Calculated properties

The reaction SnCl3* → SnCl2* + Cl* (decomposition of an adsorbed fragment; the group's Cl moves to a surface Si atom that is three or more bonds from its site, and its Sn atom bonds to a surface Si atom that is three or more bonds from its site) at neighbouring atoms of two dimers in one row (Si-SnCl3 and Si-Cl) on otherwise clean Si(001)-2×1 (cell area 2.36 nm²) was studied in RPBE//r2SCAN+rVV10 (remark: r2SCAN+rVV10 missed its lab check on barriers; a state with two lone dangling bonds may have a lower, spin-polarized form; the surface rearranged as it relaxed), where its E_a equals 0.34 eV and its reverse activation energy equals 0.39 eV.

The etch step *GaF2 + F2(g) → *GaF2-F + F (on 1 P), where F is shared with Ga (F2 splitting its F-F bond; once the site has reacted with 2 F2) on bare (110) surface of GaP (cell area 1.25 nm²) was studied in r2SCAN+rVV10 (remark: not checked against measurements; a barrierless path may exist; a higher saddle may lie on the way; a lower path may exist; a surface atom is also pulled from its site; the molecule first splits at other atoms; the saddle covers only a later part of the step), where its activation energy E_a referenced to the path's starting point equals 0.53 eV and its relative TS energy (separated reactants = 0) equals -6.03 eV.

Within HSE06-D3(BJ)//r2SCAN+rVV10 with a ωB97M-V cluster correction, the reaction O-SnBr3* + H2O → O-SnBr2(OH)* + HBr (co-reactant's ligand exchange; following O-H* + SnBr4 → O-SnBr3* + HBr; the grafted Sn is bonded to one O of the surface) on α-cristobalite SiO2(101) with a single-silanol density of 4.9 nm⁻² (cell area 1.63 nm²) (remark: r2SCAN+rVV10 missed its lab check on barriers) is found to have a transition-state energy above the adsorbed reactants of 1.29 eV, a relative energy of the TS (separated reactants = 0) of 0.34 eV, a transition-state energy relative to the adsorbed products of 0.17 eV and an effective barrier with desorption included (largest climb from any state to a later one along the reaction path) of 1.54 eV.

Within HSE06-D3(BJ)//r2SCAN+rVV10 with a ωB97M-V cluster correction, the reaction Cl* + H* → HCl(g) (recombinative desorption) at the two atoms of the upper terrace's last dimer (Ge-Cl and Ge-H) on otherwise hydrogen-terminated Si(001) 2x1 surface with rebonded SB-type steps (4.73 nm² supercell) (remark: r2SCAN+rVV10 missed its lab check on barriers; no saddle was found) is found to have an activation energy E_a of 2.25 eV.

The etch step (*N)SiF3 + PF3(g) → *N(PF2) + SiF4(g) (PF3 breaking the last Si-N back bond; once the site has reacted with 2 HF) on β-Si3N4(0001) with 6.0 NH2 and 6.0 NH per nm² (1.50 nm² cell) was studied in r2SCAN+rVV10 (remark: this method missed its lab check on barriers), where its intrinsic activation barrier (referenced to the adsorbed reactants) equals 1.91 eV, its relative TS energy (separated reactants = 0) equals 1.56 eV, its reverse barrier from an intermediate equals 2.02 eV and its effective barrier (largest energy rise from an earlier to a later state along the pathway, including desorption) equals 1.91 eV.

The reaction F* + H* → HF(g) (recombinative desorption) at two neighbouring top atoms (C-F and C-H) on 4H-SiC(000-1) with all other surface sites terminated by H (cell area 0.98 nm²) was studied in r2SCAN+rVV10 (remark: this method missed its lab check on barriers; a spin crossing wasn't calculated), where its E_a equals 2.97 eV, its transition-state energy relative to the adsorbed products equals 0.66 eV and its effective barrier with desorption included (largest climb from any state to a later one along the reaction path) equals 2.97 eV.

Within RPBE//r2SCAN+rVV10, the etch step (*Ge)SiH2(OH) + HF(g) → *GeH + SiH2F(OH)(g) (HF breaking the last Si-Ge back bond) on (111)-oriented germanium in which every top surface atom carries one H atom (cell area 1.25 nm²) (remark: r2SCAN+rVV10 missed its lab check on barriers) is found to have an intrinsic activation barrier (referenced to the adsorbed reactants) of 1.57 eV, a relative TS energy (separated reactants = 0) of 1.38 eV and a transition-state energy relative to the adsorbed products of 2.40 eV.